DFT results

## Rh2UO6 (P42/mnm)
DFT-r2SCAN results
Wigner coherence term as a fraction of the total lattice thermal conductivity at 300 K (r2SCAN, Boltzmann transport): 1 %
κL,max/κL,min at 300 K (r2SCAN, BTE): 1.12
4-phonon to total scattering rate ratio for heat-carrying modes (phonon BTE, r2SCAN, 300 K): 3 %

## LiBaLuS3 (C2/m)
Boltzmann equation in r²SCAN results
Wigner coherence term as a fraction of the total lattice thermal conductivity at 300 K (r2SCAN, Boltzmann transport): 8 %
r2SCAN direction-averaged lattice thermal conductivity κL at 300 K: 2.7 W m⁻¹ K⁻¹
κL,max/κL,min at 300 K (r2SCAN, BTE): 1.76
smallest principal value of the lattice thermal conductivity tensor at 300 K from the Boltzmann transport equation with r²SCAN: 2.01 W m⁻¹ K⁻¹
⟨Γ/ω⟩ (phonon BTE, r2SCAN, 300 K): 4.7 %

## Tm2S3 (thulium sesquisulfide) (P2_1/m)
Boltzmann equation in r²SCAN results
Wigner coherence term as a fraction of the total lattice thermal conductivity at 300 K (r2SCAN, Boltzmann transport): 7 %
directionally averaged lattice thermal conductivity κL at 300 K from the r2SCAN phonon BTE: 2.83 W m⁻¹ K⁻¹
κL,max/κL,min (r2SCAN, 300 K): 2.1
lowest directional κL at 300 K (r2SCAN): 1.88 W m⁻¹ K⁻¹
mean fractional phonon linewidth ⟨Γ/ω⟩ at T = 300 K from r²SCAN: 1.9 %

## Mg3Nb6O11 (P-3m1)
DFT-r2SCAN results
Wigner coherence term as a fraction of the total lattice thermal conductivity at 300 K (r2SCAN, Boltzmann transport): 2 %
κL,max/κL,min (r2SCAN, 300 K): 1.2
lowest directional κL at 300 K (r2SCAN): 15.82 W m⁻¹ K⁻¹
mean fractional phonon linewidth ⟨Γ/ω⟩ at T = 300 K from r²SCAN: 0.7 %
max. principal κL (300 K, BTE, r2SCAN): 19.36 W m⁻¹ K⁻¹
phonon mean free path at 50% cumulative lattice thermal conductivity at 300 K (BTE, r2SCAN): 114.1 nm